| crystal | symmetry | case | method | remark | result |
|---|---|---|---|---|---|
| amorphous InGaZnO₄ (a-InGaZnO₄) | - | Zn atom (neighbours O at 1.90, 1.97, 1.97 and 2.02 Å; nearest metal Ga at 2.97 Å), pristine, quenched model 6 | r²SCAN ΔSCF | not checked against measurements; a learned potential made the glass | Zn 2p core-level shift (CLS) from the mean Zn binding energy in the pristine film -0.52 eV |
| gaseous WF4(NH2) | - | name: amidotetrafluorotungsten | ωB97M-V//ωB97X-D3(BJ) | - | W 5d character of the orbital vacated on vertical ionization 70 %; F 2p character of the orbital vacated on vertical ionization 21 %; H 1s character of the orbital vacated on vertical ionization 4 %; residual weight of the vertically ionized orbital after projecting out the occupied free-atom shells 5 %; r_rms (ionized orbital, vertical ionization) 1.4 angstrom |
| clean Mo(110) | - | bis(diethylamino)silane adsorbed on a full inhibitor layer of aniline (bound by aniline → C6H6N* + ½ H2; 2.6 per nm²), less one molecule per cell,, A = 1.54 nm² per cell | optB88-vdW//r²SCAN+rVV10 | not checked against measurements | molecular adsorption energy (negative if bound) -2.61 eV |
| polar orthorhombic HfO₂ (space group 29) with cation-site Gd at 12.5% and compensating O vacancies on 3.12% of the O sublattice | - | stress-free, single Hf₂₈Gd₄O₆₂ special quasirandom structure, lowest-barrier path found without constraints for polarization reversal in 32 formula units | HSE06 on r²SCAN+rVV10 geometries | the saddle is unconfirmed; 4f levels left out | calculated bandgap energy (at the transition state) 5.58 eV |
| diamond cubic Si | - | V_Si–Liᵢ, total magnetization (μB): 2 for q = -1, 1 for q = -2 | r2SCAN | the spin is unsure; one charge would lose its carrier to a band; this method missed its lab check | transition level ε(1-/2-) measured from the VBM 0.79 eV; transition level ε(1-/2-) measured down from the CBM -0.02 eV |
| ZrO₂ (polar orthorhombic, Pca2_1) with Ge on 6.25% of cation sites, dopants filling adjacent cation planes in turn, the planes perpendicular to the orthorhombic c axis of the polar phase | - | σ = 0, Zr₃₀Ge₂O₆₄ cell, uniform +P → tetragonal → −P switching | PBEsol | the same calculation in r2SCAN+rVV10 missed its lab check; real films switch at far lower fields | intrinsic switching field from the maximum slope of the energy path, forward 7.9 MV/cm; intrinsic switching field from the maximum slope of the energy path, backward 7.9 MV/cm |
| Chevrel-phase SnMo₆S₈ | - | DFT-r2SCAN optimised crystal structure | r²SCAN with spin–orbit coupling + Boltzmann transport with a constant mean free path | the same calculation in r2SCAN missed its lab check; the mean Hall coefficient's sign depends on the scattering that is assumed | normal Hall coefficient at 295 K (low field along a, negative for n-type conduction) 0.663 ×10⁻¹⁰ m³/C; initial slope dρ_H/dB of the ordinary Hall resistivity at 295 K for B ∥ c (negative if electron-like) 1.04 ×10⁻¹⁰ m³/C; direction-averaged ordinary low-field Hall coefficient R_H at 295 K (negative for electrons) 0.789 ×10⁻¹⁰ m³/C |
| amorphous In-Ga-Zn oxide (In:Ga:Zn = 2:2:1) | - | Ga atom (bonded to 5 O; 3.49 Å from the defect) at interstitial H (charge -1; as H on metal; nearest metals In at 1.8 Å, In at 1.9 Å, Ga at 2.7 Å, Ga at 3.2 Å and In at 3.4 Å) | HSE06 on r²SCAN geometries | such values missed their lab check; a learned potential made the glass; usually not the lowest form at this charge | ⁷¹Ga quadrupolar coupling constant C_Q 17.9 MHz |
| W((CH3)3CN)(N(CH3)2) adsorbed on Si-terminated tetragonal WSi2(112) | - | - | rev-vdW-DF2 | this method missed its lab check | ΔE_f [W(s), CH₄(g), NH₃(g), H₂(g) reference] 2.88 eV |
| B1 MgO | - | Na_Mg–Hᵢ, minimum-energy configuration at every charge state | DD-r²SCAN | not checked against measurements | minimum principal component of the elastic dipole tensor for q = 0 (positive = expansive) 5.2 eV; middle principal value of the elastic dipole tensor P_ij at q = 0 (positive = expands the crystal) 9.9 eV; P_1 in the 0 charge state (elastic dipole principal values ordered P_1 ≥ P_2 ≥ P_3, positive for dilatation of the crystal) 10.9 eV |
| free pair of neutral cesium and tantalum atoms | - | lowest state found, impact parameter b = 0, vs. E_cm | scalar-relativistic CCSD(T) | not checked against measurements; lacks spin-orbit coupling, which matters here | turning-point distance for a collision energy of 1 eV 2.407 angstrom; turning-point distance for a collision energy of 30 eV 1.603 angstrom; turning-point distance for a collision energy of 100 eV 1.292 angstrom |
| thermal ALD of RhSi on Si-terminated MnP-type RhSi(011) (axes b < a < c) from [RhCl(PF3)2]2, then SiHCl3, then H2 | - | doses: 10 Pa for 2 s then 100 Pa for 10 s then 100 Pa for 10 s, with 5 s purges | a mean-field microkinetic model on r²SCAN+rVV10//rev-vdW-DF2 (worse than guessing on published processes) | this model missed its lab check; growth from the precursor alone may be false; some by-products' volatility is assumed; saturation is unsure, as dense layers rebuild the surface; no growth of RhSi, with solid Rh2P favoured; that may be false, as this functional puts deposition too far uphill | net Rh atom uptake per ALD cycle at 100 °C 0.00 atoms/nm²; net Si atom uptake per ALD cycle at 100 °C 0.00 atoms/nm² |
| cobalt silicide (CoSi₂) | Fm-3m | fluorite lattice, [100] tensile loading under constant 4 GPa hydrostatic confinement, all other strains free to relax, stress and strain as increments from the hydrostatic preload | r2SCAN | run without spin, though a magnetic state lies lower at the highest stress; past the first instability in r2SCAN | transverse strain ε_⊥ orthogonal to [010] and the load under an applied tensile strain of 45% -9.5 %; transverse strain ε_⊥ orthogonal to [010] and the load under an applied tensile strain of 47.5% -9.7 %; transverse strain ε_⊥ orthogonal to [010] and the load under an applied tensile strain of 50% -9.9 %; transverse strain ε_⊥ orthogonal to [010] and the load under an applied tensile strain of 52.5% -10.1 %; transverse strain ε_⊥ orthogonal to [010] and the load under an applied tensile strain of 55% -10.3 %; transverse strain ε_⊥ orthogonal to [010] and the load under an applied tensile strain of 57.5% -10.4 % |
| gaseous InMe2(SH) | - | name: dimethyl(sulfanyl)indium | ωB97X-D3(BJ) | - | energy of zero-point vibrations 2.197 eV |
| gas-phase reaction YCp2(OH) → YCp2 + OH | - | - | PBE0-D3(BJ) | not checked against measurements | bond dissociation enthalpy at 298 K 511.5 kJ/mol; reaction entropy at a temperature of 298 K and a pressure of 1 bar 137 J/(mol K) |
| appearance of Cu⁺ from gas-phase CuBr under electron impact (co-products: Br + 2 e⁻) | - | - | r²SCAN-D4//ωB97X-D3(BJ) | not checked against measurements; includes a large, rough spin-orbit shift | minimum energy thermochemically required for the reaction at 0 K 11.61 eV |
| fluorinated monoclinic HfO2(-111), with 18.3 F per nm² | - | surface Hf atom (bonded to 4 F and 4 O; 2.2 Å below the adsorbate-free surface's top heavy atom) beside intact adsorbed Mo(CO)6, coverage 0.76 per nm² | PBEsol ΔSCF on r²SCAN+rVV10 geometries | its lab check passed, but had no case like this; the surface is metastable, as it has a lower form; its calibration, in a metal, may not carry over; a bond of the surface opens; less sure, as electrons probably drifted into a level that the hole pulls down; less sure for a transition metal in a compound | Hf 4f7/2 binding energy (referenced to the vacuum level of the adsorbate-free surface, calibrated to one measured line) 24.24 eV |
| gaseous AgCl(CO) | - | name: carbonylchlorosilver | r²SCAN-D4//ωB97X-D3(BJ) | not checked against measurements | vertical IE 9.99 eV; IP_ad 9.97 eV; EA_vert 0.66 eV; EA_adiab 1.05 eV; vertical detachment energy (VDE) of the anion 1.66 eV |
| gas-phase reaction Al(N(CH3)2)2(dmap) → Al(CH3NCH2CH(CH3)O)(N(CH3)2)2 + CH3 | - | dmap: 1-dimethylamino-2-propoxide | RPBE//PBE0-D3(BJ) | not checked against measurements | reaction enthalpy Δ_rH at T = 298 K 215.1 kJ/mol |
| iPr-amd* + H₂O* → HiPr-amd* + OH* on the Co(0001) surface | - | HiPr-amd: N,N'-diisopropylacetamidine, iPr-amd: N,N'-diisopropylacetamidinate | harmonic transition-state theory on RPBE//rev-vdW-DF2 | - | log₁₀(k_1/s⁻¹), forward step, per site with θ = 1 for each adsorbed reactant, T = 200 °C 6.1; log₁₀(k_1/s⁻¹), forward step, per site with θ = 1 for each adsorbed reactant, T = 300 °C 6.9; log₁₀(k_1/s⁻¹), forward step, per site with θ = 1 for each adsorbed reactant, T = 400 °C 7.5; log10(k_rev/s⁻¹) at 300 °C, per site at unit coverages 10.8 |
| GeAsSe | Pnna | interstitial N | r²SCAN+rVV10 with HSE06 band edges | a lower state may be missing | transition level ε(1+/0) measured from the VBM 0.64 eV; transition level ε(1+/0) measured down from the CBM 1.63 eV; transition level ε(0/1-) measured from the VBM 1.47 eV; transition level ε(0/1-) measured down from the CBM 0.80 eV |
| (10-10)-cut slab of B4 (wurtzite, P63mc) ZnO with 6 cationic layers and vacuum on both sides | - | 2×1 supercell, 1 H₂O adsorbed on each surface per 34 Å² cell | one-shot HSE06 on r²SCAN+rVV10 orbitals and geometries | not checked against measurements; sensitive to the arrangement of H; the k-mesh can miss a band edge | ionization energy averaged over both surfaces 6.97 eV; χ (mean of both faces) 4.14 eV; calculated bandgap energy (counting any surface states) 2.83 eV |
| Mg substituting for one Nb atom at a depth of 4.6 Å in Nb(110) | - | - | rev-vdW-DF2 | this method missed its lab check on pure metals | formation energy of substitutional Mg on the Nb site (referenced to the elemental solids) 0.83 eV |
| β-ZrF₄ (100) facet | - | ligand transfer F* + CCl4 → Cl* + CFCl3, which hands Cl to a top Zr atom (originally bonded to 6 F), surface area of 1.54 nm² per cell | transition-state theory on ωB97M-V//r²SCAN+rVV10 | r2SCAN+rVV10 missed its lab check on barriers; this method's largest rise lies between other states | log10 of the rate in s⁻¹ at which a free site reacts over the barrier with the gas at 1 Torr, 150 °C -0.6; log10 of the rate in s⁻¹ at which a free site reacts over the barrier with the gas at 1 Torr, 250 °C -0.2; log10 of the rate in s⁻¹ at which a free site reacts over the barrier with the gas at 1 Torr, 350 °C 0.1; common logarithm of the elementary-step rate constant in s⁻¹ at 150 °C, referenced to the adsorbed state 5.0; common logarithm of the elementary-step rate constant in s⁻¹ at 250 °C, referenced to the adsorbed state 6.4; common logarithm of the elementary-step rate constant in s⁻¹ at 350 °C, referenced to the adsorbed state 7.4 |
| aqueous-phase [Al(HCO₃)(OH)(H₂O)₄]+ | - | octahedral, singlet, ligand bound by 1 O, protonated at O; ligand, in any protonation state: carbonate | ωB97M-V/SMD//B3LYP-D4 with no outer waters | - | net atomic charge of aluminum from intrinsic atomic orbitals 1.50 e; intrinsic atomic orbital charge on the carbonate ligand -0.61 e; IAO group charge averaged over the water ligands 0.18 e; partial charge on the hydroxide ligand from intrinsic atomic orbital analysis -0.62 e; IAO partial charge of the most positively charged hydrogen atom 0.448 e |
| Rh | Fm-3m | orientation-averaged, single crystal, diffuse surface scattering (p = 0) | RPBE + a Boltzmann size-effect model | not checked against measurements | ρ(295 K) of a square wire, w = h = 5 nm 11.4 μΩ·cm; ρ(295 K) of a square wire, w = h = 10 nm 8.10 μΩ·cm; ρ(295 K) of a square wire, w = h = 20 nm 6.45 μΩ·cm; ρ(295 K) of a square wire, w = h = 50 nm 5.52 μΩ·cm |
| gaseous Mo(CF3)Cl5⁻ | - | doublet, anion of: pentachloro(trifluoromethyl)molybdenum | ωB97X-D3(BJ) | - | Mo Hirshfeld charge 0.56 e; net Hirshfeld charge on the CF3 ligand -0.29 e; Hirshfeld q_min(Cl) -0.31 e; most positive Cl net atomic charge by Hirshfeld partitioning -0.22 e; Mo Hirshfeld spin population 0.84; CF3 Hirshfeld spin population -0.03 |
| CH₂NCCH on Ni/Si-terminated NiSi(111) | - | - | detailed balance with unit sticking on optB88-vdW//rev-vdW-DF2 | the same calculation in rev-vdW-DF2 missed its lab check on binding energies | base-10 logarithm of the desorption rate constant in s⁻¹ at 200 °C -18.1; base-10 logarithm of the desorption rate constant in s⁻¹ at 300 °C -11.5; base-10 logarithm of the desorption rate constant in s⁻¹ at 400 °C -6.9 |
| OH-terminated α-cristobalite SiO₂(101), 4.9 single SiOH/nm² | - | reaction O-SiH2(NHtBu)* + H2O + H2O → O-SiH2(OH)* + tBuNH2 + H2O (co-reactant's ligand exchange; following O-H* + SiH2(NHtBu)2 → O-SiH2(NHtBu)* + tBuNH2; the grafted Si is bonded to one O of the surface), A = 1.63 nm² per surface cell | ωB97M-V//r²SCAN+rVV10 | r2SCAN+rVV10 missed its lab check on barriers; a higher saddle may lie on the way; a lower path may exist | ΔE‡ (from the adsorbed state) 0.89 eV; transition state energy with respect to the isolated reactants -0.24 eV; backward barrier from the adsorbed products 1.02 eV; maximum uphill energy along the full pathway through desorption, from any state to any later one 1.16 eV |
| gas-phase electron-impact dissociative ionization CHClBr + e⁻ → Br⁺ + CHCl + 2e⁻ | - | - | CCSD(T)//ωB97X-D3(BJ) | not checked against measurements; a ground state's spin is unsure; spin-contaminated | minimum energy thermochemically required for the reaction at 0 K 14.59 eV |
| Ag substituting for one Ru atom at a depth of 0.7 Å in Ru(10-10) | - | - | RPBE on rescaled rev-vdW-DF2 geometries | the same calculation in rev-vdW-DF2 missed its lab check on pure metals | formation energy of substitutional Ag on the Ru site (referenced to the elemental solids) 0.83 eV; segregation energy relative to the equivalent site 4.6 Å below the surface (negative if this site is favored) -0.96 eV |
| amorphous MgSiO3 | - | reaction Si-O + HF → Si-F + H-O of one molecule with one Si-O bond, at one 1.62 Å bond picked for a low product, with the attacked Si bonded to 4 O, and the leaving O to 1 Si and 2 Mg at angles of 91° and 170° to the bond | PBE0-D3(BJ) on r²SCAN+rVV10 geometries | the same calculation in r2SCAN+rVV10 missed its lab check on reaction energies; a learned potential made the glass; other bonds change too; the search is unsure in glasses with a metal; the molecule splits at another bond first | reaction energy relative to the gas-phase molecule and the pristine glass (negative = exothermic) -1.05 eV |